gaseous ZnMe(hmds)⁻, doublet, anion of: (bis(trimethylsilyl)amido)(methyl)zinc
functional: ωB97X-D3(BJ)
remark: the ion is at best metastable
charge on the Zn atom from Hirshfeld population analysis (HPA): 0.12 e
Hirshfeld charge on the CH₃ ligand: -0.39 e
Hirshfeld charge on the bis(trimethylsilyl)amido ligand: -0.74 e
Hirshfeld spin on Zn: 0.66
spin population on the CH₃ ligand from Hirshfeld analysis: 0.14
Hirshfeld spin population on the bis(trimethylsilyl)amido ligand: 0.20

amorphous InGaZnO4, O atom (bonded to 1 In and 2 Ga; 3.63 Å from the defect) at interstitial H (charge +1; as a hydroxyl; nearest metals Ga at 2.5 Å, In at 2.6 Å, In at 2.8 Å, Zn at 2.8 Å and Ga at 2.8 Å)
functional: LAK on r²SCAN geometries
remark: such values missed their lab check; a learned potential made the glass
C_Q (e²qQ/h) of ¹⁷O: -4.22 MHz

Al7BN8 (space group No. 8), Cl(i) center, an ordered alloy, in the growth that favours it most, with chemical potentials relative to the elements of -1.63 eV for Cl
functional: r²SCAN with HSE06 band edges
remark: a lower state may be missing; the host itself is unstable; the chemical potentials are unsure; an unsure finite-size correction; not checked against measurements
formation energy at the VBM for charge state +4: 0.33 eV

gaseous Rh(NH3)⁺, triplet, cation of: amminerhodium
functional: r²SCAN-D4//ωB97X-D3(BJ)
remark: the singlet is spin-contaminated, so the true gap is probably about twice this
singlet–triplet electronic energy gap (ES − ET): 0.39 eV

bare Cu(111), diethyl disulfide adsorbed, 0.88 nm² cell
functional: transition-state theory on r²SCAN+rVV10
remark: crowded by its periodic images
molecular desorption activation energy from the local Arrhenius slope at 250 °C: 1.35 eV
lg(A/s⁻¹) for desorption of the undissociated molecule, T = 250 °C: 17.1
log10[k_des,mol (s⁻¹)] at 150 °C: 1.0
log10[k_des,mol (s⁻¹)] at 250 °C: 4.1
log10[k_des,mol (s⁻¹)] at 350 °C: 6.2
log10[k_des,mol (s⁻¹)] at 450 °C: 7.6

Ge(111), with one F on each top Ge atom, etch step (*Ge)2GeF2 + HF(g) → (*Ge)GeF3 + *GeH (HF breaking the Ge-Ge back bond; once the site has reacted with 1 F2), 1.25 nm² cell
functional: r²SCAN+rVV10
remark: not checked against measurements; an adsorbed atom starts beneath the surface; other bonds change too
ΔE_rxn from isolated reactants to product: 0.03 eV

AlMe2Cl adsorbed on α-cristobalite SiO2(101) with 4.9 single silanols per nm², coverage 0.61 per nm², intact
functional: r²SCAN+rVV10
surface deformation energy: 0.44 eV
ΔE_def of the adsorbate: 0.36 eV
interaction energy between the deformed adsorbate and the deformed surface: -2.25 eV
nonlocal correlation contribution to the adsorption energy (dispersion): -0.25 eV

diamond cubic elemental silicon (space group No. 227), B(Si)-Fe(i), charge +1, spin 2, about Cs symmetry, nucleus: Si with 4 Si at 2.36 to 2.42 Å and 1 Fe at 2.74 Å, 2.74 Å from the atom with the most spin
functional: r²SCAN on HSE06 geometries
remark: the isotropic part lacks core polarization
isotropic part of the ²⁹Si hyperfine tensor: -6.25 MHz
b(²⁹Si) (A∥ = a + 2b): -0.90 MHz

gas-phase dissociative ionization e⁻ + HfF4(py) → HfF3(py) + F⁺ + 2 e⁻, py: pyridine
functional: B2GP-PLYP-D3(BJ)//ωB97X-D3(BJ)
remark: not checked against measurements
0 K thermochemical limit for the reaction: 24.13 eV

tantalum mononitride (space group No. 187), Si impurity, rich limits set by the pure elements or spontaneous vacancies, ignoring other compounds
functional: RPBE on r²SCAN geometries
remark: the same calculation in r2SCAN missed its lab check; this route is in doubt
equilibrium activation energy for diffusion by the Ta vacancy mechanism, relative to its most stable site (Ta-rich limit): 5.94 eV
equilibrium activation energy Q for diffusion via Ta vacancies in the N-rich limit, measured from its lowest-energy site: 3.57 eV

gas-phase dissociative ionization e⁻ + Rh(EtCp)(CO) → Rh(EtCp)⁺ + CO + 2 e⁻
functional: PBE0-D3(BJ)//ωB97X-D3(BJ)
remark: not checked against measurements; a ground state's spin is unsure
0 K thermochemical limit for the reaction: 8.36 eV

O DB back-bonded to one Si near SiO2/Si(001), structure model 3, 5.4 Å into the amorphous SiO2 from interface 1
functional: DFT-HSE06
remark: one site in one model; shallow levels aren't counted
Fermi-level-independent charge state within the band gap of Si: -1 e

zinc-blende aluminium phosphide, Co(Al) center, charge -1, 3 unpaired electrons, no free-carrier scattering, 1e20 defects/cm³
functional: r²SCAN + T-matrix and Boltzmann transport
remark: this method missed its lab check on dopants that give free carriers; the defect's scattering is probably a little low; leaves out scattering by the defect's spin or reorientation
avg. phonon-defect scattering rate (ΔIFC only, f = 1 THz): 0.018 ns⁻¹
avg. phonon-defect scattering rate (ΔIFC only, f = 1.5 THz): 0.099 ns⁻¹
avg. phonon-defect scattering rate (ΔIFC only, f = 2 THz): 0.33 ns⁻¹
avg. phonon-defect scattering rate (ΔIFC only, f = 3 THz): 1.8 ns⁻¹
avg. phonon-defect scattering rate (ΔIFC only, f = 4 THz): 6.8 ns⁻¹
avg. phonon-defect scattering rate (ΔIFC only, f = 6 THz): 15 ns⁻¹

a-In–Ga–Zn–O with cation ratio In:Ga:Zn = 2:1:1, O atom (bonded to 2 In and 1 Ga; 2.49 Å from the defect) at interstitial H (charge -1; as H on metal; nearest metals Zn at 1.7 Å, Zn at 1.8 Å, In at 2.1 Å, In at 3.1 Å and In at 3.3 Å)
functional: HSE06 on r²SCAN geometries
remark: such values missed their lab check; a learned potential made the glass; usually not the lowest form at this charge
C_Q (e²qQ/h) of ¹⁷O: 4.74 MHz

disilicon dinitride oxide (space group No. 36), Cu(Si) center, charge +1, spin 2, about C1 symmetry, nucleus: Si with 1 O at 1.61 Å and 3 N at 1.70 to 1.76 Å, 3.0 Å from the atom with the most spin
functional: r²SCAN on HSE06 geometries
remark: the isotropic part lacks core polarization
isotropic part of the ²⁹Si hyperfine tensor: 7.91 MHz
b(²⁹Si) (A∥ = a + 2b): 0.20 MHz

4H-carborundum, Be(Si) center, 4H polytype, hexagonal (h) Si site, charge -2, no free-carrier scattering, 1e20 defects/cm³, averaged over directions
functional: r²SCAN + T-matrix and Boltzmann transport
remark: this method missed its lab check on dopants that give free carriers; the defect's scattering is probably a little low; the change in the bonds probably reaches beyond the atoms calculated
lattice thermal conductivity (LTC) at T = 200 K: 666 W/m-K
lattice thermal conductivity (LTC) at T = 400 K: 225 W/m-K
lattice thermal conductivity (LTC) at T = 600 K: 137 W/m-K

gaseous TaCl4(OSiMe3), name: tetrachloro(trimethylsiloxo)tantalum
functional: binary-encounter-Bethe (BEB) theory on Hartree-Fock orbitals with an ωB97M-V threshold
remark: not checked against measurements; Hartree-Fock's electronic state may differ from DFT's
electron-impact TICS at 12 eV: 0.169 Å²
electron-impact TICS at 15 eV: 2.23 Å²
electron-impact TICS at 20 eV: 8.78 Å²
electron-impact TICS at 30 eV: 18.1 Å²
electron-impact TICS at 50 eV: 25.8 Å²
electron-impact TICS at 70 eV: 27.5 Å²

reaction SnH2F(g) → SnH2(g) + F(g)
functional: r²SCAN-D4//ωB97X-D3(BJ)
remark: not checked against measurements
BDE at 0 K: 4.07 eV

Lu2Pd2Pb (space group P4/mbm), r2SCAN structure
functional: DFT-HSE06
(ρ₀λ)_a, constant mean free path: 18.7 ×10⁻¹⁶ Ω m²
(ρ₀λ)_c, constant mean free path: 10.9 ×10⁻¹⁶ Ω m²
product of bulk resistivity and electron mean free path ρ0λ (constant λ, conductivity averaged over directions): 15.1 ×10⁻¹⁶ Ω m²

a-GaZnO (Ga:Zn = 1:5), Zn atom (neighbours O at 1.88, 1.88 and 1.99 Å; nearest metal Zn at 2.76 Å; 2.18 Å from the defect) at an O vacancy (charge +1; the missing O was bonded to 1 Ga and 3 Zn; nearest metals Ga at 1.7 Å, Zn at 1.9 Å, Zn at 2.2 Å, Zn at 2.7 Å and Zn at 3.3 Å)
functional: HSE06 on r²SCAN geometries
remark: a learned potential made the glass; the structure isn't a minimum in HSE06; this form is never the stable one in HSE06
integrated s spin density within the atom's PAW sphere: 0.003 electrons
p spin population ρp inside the atom's PAW sphere: 0.010 electrons
d spin density integrated over the atom's PAW sphere: 0.009 electrons

periodic bulk crystal of ZnO (space group P63mc), etch reaction ZnO(s) + 2 HCOOH(g) → Zn(HCOO)2(g) + H2O(g)
functional: RPBE//r²SCAN+rVV10
remark: only r2SCAN+rVV10 has a lab check's verdict
ΔE_rxn per atom removed (overall reaction): 0.20 eV

the gas-phase ligand exchange TiBr4 + Zn(C2H5)2 → Ti(C2H5)Br3 + Zn(C2H5)Br
functional: transition-state theory with Eckart tunneling on r²SCAN-D4//ωB97X-D3(BJ)
remark: not checked against measurements; part of the path wasn't followed, so the barrier may be higher; overstated, as the saddle lies below the reactants
log10(k∞/cm³ molecule⁻¹ s⁻¹) at 100 °C: -16.9
log10(k∞/cm³ molecule⁻¹ s⁻¹) at 200 °C: -16.6
log10(k∞/cm³ molecule⁻¹ s⁻¹) at 300 °C: -16.3
log10(k∞/cm³ molecule⁻¹ s⁻¹) at 400 °C: -16.1

gas-phase reaction HfI4 + Si(OOH)(OSiH3)3 → Hf(OOSi(OSiH3)3)I3 + HI, second reactant: a molecular model of a hydroperoxide; surface modeled: silica
functional: ωB97X-D3(BJ)
remark: the new group bends back onto the metal, which a surface may not allow
newly formed Hf–O bond distance in product 1: 2.03 Å
Mayer bond order between the newly bonded Hf and O atoms in the first product: 0.82
Hirshfeld atomic charge of hafnium in product 1: 0.48 e

gaseous Mg(NEt2)(OH), name: (diethylamido)(hydroxo)magnesium
functional: binary-encounter-Bethe (BEB) theory on Hartree-Fock orbitals with an ωB97M-V threshold
remark: not checked against measurements
electron-impact TICS at 50 eV: 16.5 Å²
electron-impact TICS at 70 eV: 17.5 Å²
electron-impact TICS at 100 eV: 17.1 Å²
electron-impact TICS at 200 eV: 13.6 Å²
electron-impact TICS at 500 eV: 7.98 Å²
electron-impact TICS at 1000 eV: 4.84 Å²

lone tantalum atom on a free-standing one-layer 1T-HfS2 membrane with one missing S atom in the top face
functional: RPBE on r²SCAN+rVV10 geometries
remark: the same calculation in r2SCAN+rVV10 missed its lab check
binding energy at the global-minimum site with respect to the free atom, positive if bound: 5.15 eV
transition-state energy for penetration relative to the free atom: -2.52 eV
most favourable site energy, adatom on the perfect sheet taken as zero: -0.48 eV
ETS for penetration vs. adatom on the pristine sheet: 2.16 eV

isolated neutral Ni–As atom pair, lowest electronic state found, relative to the separate atoms
functional: scalar-relativistic LDA
remark: not checked against measurements
interatomic potential at 0.25 Å: 9495.8 eV
interatomic potential at 0.3 Å: 6226.9 eV
interatomic potential at 0.35 Å: 4179.5 eV
interatomic potential at 0.4 Å: 2824.6 eV
interatomic potential at 0.45 Å: 1979.2 eV
interatomic potential at 0.5 Å: 1435.8 eV

breaking of the Si-O bond in a cluster model of SiO2, SiF3-OSiH3, by HF with H3O⁺ participation in the aqueous phase, 3 further explicit waters, etchant at 1 mol/L, its parts already together, associative path
functional: r²SCAN-D4/SMD//B3LYP-D4
remark: this method missed its lab check; the change with temperature is unreliable
base-10 logarithm of the per-bond Eyring rate in s⁻¹ at 80 °C and a pre-associated etchant concentration of 1 mol L⁻¹: 4.8

β-Si3N4 (space group P63/m), B on Si's site next to C on Si's site, charge 0, spin 1/2, about C1 symmetry, nucleus: Si with 4 N at 1.72 to 1.73 Å, 1.72 Å from the atom with the most spin, the lower in isotropic coupling's size of 2 such
functional: DD-PBE0 on HSE06 geometries
∫(ρ↑ − ρ↓) dV over the atom's Voronoi cell: 0.011 electrons

an isolated pair of neutral He and Ne atoms, lowest electronic state found
functional: scalar-relativistic r²SCAN
HOMO eigenvalue at an interatomic distance of 0.6 Å: -4.22 eV
HOMO eigenvalue at an interatomic distance of 0.7 Å: -4.03 eV
HOMO eigenvalue at an interatomic distance of 0.8 Å: -4.31 eV
HOMO eigenvalue at an interatomic distance of 0.9 Å: -5.41 eV
HOMO eigenvalue at an interatomic distance of 1 Å: -6.96 eV
HOMO eigenvalue at an interatomic distance of 1.1 Å: -8.51 eV

m-hafnium dioxide, La(Hf) center, charge 0, spin 1/2, about C1 symmetry, nucleus: La with 7 O at 2.24 to 2.44 Å, part of the defect, 2.36 Å from the atom with the most spin
functional: DD-PBE0 on HSE06 geometries
remark: the isotropic part lacks core polarization
isotropic hyperfine constant a_iso of ¹³⁹La: 128 MHz
axial component T of the ¹³⁹La A-tensor (A∥ = a_iso + 2T): 41.2 MHz

gas-phase bond cleavage in PFBr⁻ yielding PF + Br⁻
functional: ωB97M-V//ωB97X-D3(BJ)
remark: not checked against measurements
0 K dissociation energy: 0.99 eV

aqueous [MoO3Cl2(H2O)]²⁻, distorted octahedral, singlet
functional: ωB97M-V/SMD//B3LYP-D4 with no outer waters
E(HOMO): -9.082 eV
LUMO energy (may be a diffuse state): 0.590 eV
Gibbs energy of solvation in a continuum solvent: -815.2 kJ mol⁻¹
magnitude of the dipole moment with the center of mass as origin: 5.36 D